reaction Ti(N(CH3)2)3Cp(g) + SiH3CH3(g) → TiSi(s) + 3 CH3NCH2(g) + 5/2 C2H4(g) + CH4(g) by optB88-vdW//rev-vdW-DF2 (remark: this method missed its lab check, putting depositions too far uphill) -> electronic energy change of the reaction, ΔE 4.06 eV, reaction Gibbs energy at 200 °C with all gaseous species at partial pressures of 1 bar 0.54 eV, reaction Gibbs energy at 300 °C with all gaseous species at partial pressures of 1 bar -0.15 eV, reaction Gibbs energy at 400 °C with all gaseous species at partial pressures of 1 bar -0.84 eV
reaction 1/2 [RhCl(CO)2]2(g) + 1/12 B2H6(g) → Rh(s) + 1/6 BCl3(g) + 2 CO(g) + 1/2 HCl(g) by r²SCAN+rVV10//rev-vdW-DF2 (remark: this method missed its lab check, putting depositions too far uphill) -> electronic energy change of the reaction, ΔE 1.59 eV, reaction Gibbs energy at 200 °C with all gaseous species at partial pressures of 1 bar 0.07 eV, reaction Gibbs energy at 300 °C with all gaseous species at partial pressures of 1 bar -0.21 eV, reaction Gibbs energy at 400 °C with all gaseous species at partial pressures of 1 bar -0.49 eV
reaction MoO2Cl2(g) + 3/2 H2(g) + NH3(g) → MoN(s) + 2 HCl(g) + 2 H2O(g) by rev-vdW-DF2 (remark: this method missed its lab check, putting depositions too far uphill) -> electronic energy change of the reaction, ΔE 0.21 eV, reaction Gibbs energy at 200 °C with all gaseous species at partial pressures of 1 bar 0.00 eV, reaction Gibbs energy at 300 °C with all gaseous species at partial pressures of 1 bar -0.06 eV, reaction Gibbs energy at 400 °C with all gaseous species at partial pressures of 1 bar -0.11 eV
the reaction Ru(acac)3(g) + 69/4 O2(g) → Ru(s) + 15 CO2(g) + 21/2 H2O(g), acac: acetylacetonate by optB88-vdW//rev-vdW-DF2 (remark: this method missed its lab check, putting depositions too far uphill) -> electronic energy change of the reaction, ΔE -70.62 eV, reaction Gibbs energy at 200 °C with all gaseous species at partial pressures of 1 bar -74.96 eV, reaction Gibbs energy at 300 °C with all gaseous species at partial pressures of 1 bar -75.91 eV, reaction Gibbs energy at 400 °C with all gaseous species at partial pressures of 1 bar -76.86 eV
reaction Ti(N(CH3)2)2Cl2(g) + 3 SiH2I2(g) → TiSi2(s) + 2 CH3NCH2(g) + SiCl2(g) + H2(g) + 6 HI(g) by RPBE//rev-vdW-DF2 (remark: this method missed its lab check, putting depositions too far uphill) -> electronic energy change of the reaction, ΔE 7.63 eV, reaction Gibbs energy at 200 °C with all gaseous species at partial pressures of 1 bar 3.29 eV, reaction Gibbs energy at 300 °C with all gaseous species at partial pressures of 1 bar 2.53 eV, reaction Gibbs energy at 400 °C with all gaseous species at partial pressures of 1 bar 1.76 eV
reaction Ni(acac)2(g) + SiH3N(CH3)2(g) → NiSi(s) + 2 Hacac(g) + CH3NCH2(g) + H2(g), Hacac: acetylacetone (enol), acac: acetylacetonate by r²SCAN+rVV10//rev-vdW-DF2 (remark: this method missed its lab check, putting depositions too far uphill) -> electronic energy change of the reaction, ΔE 0.12 eV, reaction Gibbs energy at 200 °C with all gaseous species at partial pressures of 1 bar -1.40 eV, reaction Gibbs energy at 300 °C with all gaseous species at partial pressures of 1 bar -1.69 eV, reaction Gibbs energy at 400 °C with all gaseous species at partial pressures of 1 bar -1.98 eV
reaction Cu(P(CH3)3)Cp(g) + 1/2 chd(g) → Cu(s) + 1/2 C6H6(g) + CpH(g) + P(CH3)3(g), chd: 1,3-cyclohexadiene by RPBE//rev-vdW-DF2 (remark: this method missed its lab check, putting depositions too far uphill) -> electronic energy change of the reaction, ΔE -0.50 eV, reaction Gibbs energy at 200 °C with all gaseous species at partial pressures of 1 bar -1.17 eV, reaction Gibbs energy at 300 °C with all gaseous species at partial pressures of 1 bar -1.29 eV, reaction Gibbs energy at 400 °C with all gaseous species at partial pressures of 1 bar -1.41 eV
reaction 3 HfCl4(g) + 9/2 N2H4(g) → Hf3N4(s) + 3/2 N2(g) + 12 HCl(g) + 2 NH3(g) by r²SCAN+rVV10//rev-vdW-DF2 (remark: this method missed its lab check, putting depositions too far uphill) -> electronic energy change of the reaction, ΔE 2.14 eV, reaction Gibbs energy at 200 °C with all gaseous species at partial pressures of 1 bar -3.90 eV, reaction Gibbs energy at 300 °C with all gaseous species at partial pressures of 1 bar -4.84 eV, reaction Gibbs energy at 400 °C with all gaseous species at partial pressures of 1 bar -5.81 eV